Computed values

According to HSE06, AlCuPt₂ (space group Pmmm) has a DOS near EF (about ±0.4 eV) of 0.192 states/eV per atom.
According to SOGGA, Ta substituting for Zr (site 3 of 3) in Hf3Zr5N8 (space group R-3m) (1 in 10) has a DOS near EF (about ±0.4 eV) of 0.312 states/eV per atom.
At the LDA level, a neutral B vacancy (4-fold site) in B₃Ir (space group P6₃/mmc) (32-atom host supercell) shows a DOS near EF (about ±0.4 eV) of 0.447 states/eV per atom.
According to r²SCAN, a Co dopant on an Ir site in D019 Ir₃Mo (1 of 18 replaced) has a DOS near EF (about ±0.4 eV) of 0.636 states/eV per atom.
According to BLYP, a neutral Pt vacancy in MnPt4Ni5 (space group P4/m) (30-atom cell) has a DOS near EF (about ±0.4 eV) of 1.315 states/eV per atom, a degree of spin polarisation around EF of -23.36 %, a net μ_spin per cell of 23.02 μ_B and a largest on-site spin moment of 3.337 μ_B.
According to MS0, BiCs₂F₆ (space group P-3m1) (remark: doubtful: the average over energy may be far from the value at the Fermi level itself, and can even change the other way) has a DOS near EF (about ±0.4 eV) of 0.305 states/eV per atom.
According to BEEF-vdW, Al₃Pt₂ (space group P-3m1) has a DOS near EF (about ±0.4 eV) of 0.199 states/eV per atom.
At the r²SCAN level, HfSi₈Ti₂Zr (space group Pm) shows a DOS near EF (about ±0.4 eV) of 0.258 states/eV per atom.
At the PBEsol level, a Mg dopant on an In site (next to 12 In) in In₇Y (space group Fm-3m) (1 of 28 replaced) shows a DOS near EF (about ±0.4 eV) of 0.473 states/eV per atom.
At the SOGGA11 level, Ti3Ni4 (space group R-3) shows a DOS near EF (about ±0.4 eV) of 0.988 states/eV per atom.
At the PBEsol level, a neutral In vacancy (next to 9 In and 3 Sn) in In₅Sn (space group R32) (24-atom host supercell) (remark: doubtful) shows a DOS near EF (about ±0.4 eV) of 0.546 states/eV per atom.
According to HLE17, an In dopant on a Mo site (site 1 of 3) in Mo₅N₈V₃ (space group P-6m2) (6.67% In doping) has a DOS near EF (about ±0.4 eV) of 0.492 states/eV per atom.
According to PBEsol, a neutral Pd-on-Ta antisite in TaPd5Al (space group P4/mmm) (28-atom cell) has a DOS near EF (about ±0.4 eV) of 0.339 states/eV per atom.
According to LDA, Cd substituting for Zn in MgZnSn (space group Cmc21) (1 in 8) has a DOS near EF (about ±0.4 eV) of 0.275 states/eV per atom.
According to PBEsol, Cu₃Pd₅Sn₃ (space group Cm) has a DOS near EF (about ±0.4 eV) of 0.361 states/eV per atom.
According to r2SCAN+SOC, In substituting for Si in NiSi (space group Pmmn) (1 in 16) has a DOS near EF (about ±0.4 eV) of 0.247 states/eV per atom.
According to r²SCAN, RuPt4Pd (space group P4/mmm) has a DOS near EF (about ±0.4 eV) of 1.249 states/eV per atom, an isotropic shear modulus μ (Hill approximation) of 92.81 GPa, a polycrystalline Young's modulus (Hill) of 249.3 GPa, an elastic stiffness coefficient c11 of 419.1 GPa, an elastic stiffness coefficient c12 of 174.8 GPa and an elastic stiffness coefficient c13 of 211.7 GPa.
At the r2SCAN+rVV10 level, a neutral Ni antisite on the In site in Au₂InNi (space group P4/mmm) (32-atom host supercell) shows a DOS near EF (about ±0.4 eV) of 0.490 states/eV per atom.
At the PBEsol level, a neutral Zn vacancy in Ru₂VZn (space group Fm-3m) (32-atom host supercell) shows a DOS near EF (about ±0.4 eV) of 0.926 states/eV per atom.
At the HISS level, AgCu₈NiPt₂ (space group P2/m) shows a DOS near EF (about ±0.4 eV) of 0.245 states/eV per atom.
At the r²SCAN level, a Pb dopant on an Al site in Al₂CoCuRh₂Ti₂ (space group P-4m2) (1 of 8 replaced) shows a DOS near EF (about ±0.4 eV) of 0.484 states/eV per atom, a degree of spin polarisation around EF of 30.54 %, a net μ_spin per cell of 5.942 μ_B and a largest on-site spin moment of 1.499 μ_B.
At the r²SCAN level, an In dopant on a Ga site in AuGaLa₆ (space group C2/m) (1 of 4 replaced) (remark: doubtful: the cells may differ in a second way, such as a distortion that only some of them made, so their differences needn't come from the stated change) shows a DOS near EF (about ±0.4 eV) of 1.170 states/eV per atom.
At the HSE06 level, GePd₃Pt₃Si₂ (space group P3) shows a DOS near EF (about ±0.4 eV) of 0.156 states/eV per atom.
At the HSE06 level, a neutral Ta antisite on the Cu site in Au₂CuTa (space group P4/mmm) (32-atom host supercell) shows a DOS near EF (about ±0.4 eV) of 0.492 states/eV per atom.
At the PBEsol level, BiC₂GeHf₄ (space group P-6m2) shows a DOS near EF (about ±0.4 eV) of 0.400 states/eV per atom.
According to HSE06, a Hf dopant on a Zr site in B₆MoZr₂ (space group P6/mmm) (1 of 12 replaced) has a DOS near EF (about ±0.4 eV) of 0.282 states/eV per atom.
At the LDA level, As substituting for Sb in YGa2Sb (space group P4/mmm) (1 in 8) shows a DOS near EF (about ±0.4 eV) of 0.380 states/eV per atom.
At the LDA level, AgCdGaSe₂Te (space group Cc) shows a DOS near EF (about ±0.4 eV) of 0.083 states/eV per atom.
At the HISS level, a Be dopant on an Al site (site 1 of 2) in D022 Al₃Nb (space group I4/mmm) (16.7% Be doping) shows a DOS near EF (about ±0.4 eV) of 0.235 states/eV per atom.
At the r²SCAN level, a neutral Sc antisite on the Hf site in C₄HfSc₂Ta (space group P2/m) (32-atom host supercell) shows a DOS near EF (about ±0.4 eV) of 0.357 states/eV per atom.
According to r²SCAN, AuTi₄Zn (space group P4/mmm) has a DOS near EF (about ±0.4 eV) of 0.692 states/eV per atom.
According to SOGGA, a neutral Pd interstitial in Hf₂Pd (space group Fd-3m) (24-atom host supercell) has a DOS near EF (about ±0.4 eV) of 1.008 states/eV per atom.